Simulation summary

Calculations on the Ti-Nb-Sn compound TiNbSn4 in I4/mcm, No. 140 with WC yield a mean density of states in a window of roughly ±0.4 eV centred on E_F of 0.673 states/eV per atom.
Calculations on the (100) facet of magnesium cobalt boride (MgCoB) in P4/nmm, No. 129 (10.5 Å film) with DFT-HSE06 (remark: doubtful: it includes the strain energy of another functional's geometry) yield a specific surface energy of 2.11 J/m².
Calculations on neutral selenium on the polonium site in Ba3Se2Po in P-3m1, No. 164 (24-atom cell, from the pure elements) with DFT-PBEsol yield an E_form of -0.97 eV.
With HSEsol, we obtain for the (101) facet of Zr-Au-In compound Zr3Au2In in P4/mmm, No. 123 (12.0 Å film) a mean density of states in a window of roughly ±0.2 eV centred on E_F of 0.774 states/eV per atom.
Calculations on the (11-20) facet of lanthanum iron palladium oxide (La2FePdO6) in R-3, No. 148 (5.6 Å film) with r2SCAN+rVV10 (remark: not the ground state) yield an E_vac − E_CBM of 5.03 eV.
With HSEsol, we obtain for the Ce-Pd-Pb compound Ce2Pd2Pb in P4/mbm, No. 127 a mean density of states in a window of roughly ±0.2 eV centred on E_F of 1.001 states/eV per atom.
Calculations on La4PdAg3 in Pmm2 with HISS yield a mean density of states in a window of roughly ±0.4 eV centred on E_F of 0.753 states/eV per atom.
With DFT-PBEsol, we obtain for the (11-20) facet of vanadium gallium carbide (V2GaC) in R3m, No. 160 (5.8 Å film) a specific surface energy of 2.95 J/m².
With SevenNet-l3i5 (machine-learned potential), we obtain for barium lutetium oxide (Ba3Lu4O9) in R32, No. 155 a bulk modulus K of 107 GPa.
Calculations on Sn substituting for Al (site 4 of 4) in CaMg3Al8 in P3m1 (1 in 24) with DFT-r2SCAN yield a ΔE_sub of 0.38 eV.
Calculations on nitrogen on the sulfur site (site 5 of 10) in tantalum niobium molybdenum sulfide (Ta2NbMo2S10) in P1, No. 1 (1 in 20) with rVV10 yield a mean density of states in a window of roughly ±0.4 eV centred on E_F of 0.376 states/eV per atom.
With DFT-r2SCAN, we obtain for neutral gold on the silver site (12-fold site) in Au-Ag-In compound Au8Ag3In2 in Cmmm, No. 65 (26-atom cell) an average outward relaxation of the first-neighbor shell around the defect of 0.005 Å and a max. displacement of host atoms of 0.015 Å.